First-principles data

## LaO$_6$Rh$_2$ (space group P$\bar{3}$1m, trigonal)
MACE-MPA-0 (machine-learned potential) results
formation energy: -1.64 eV/atom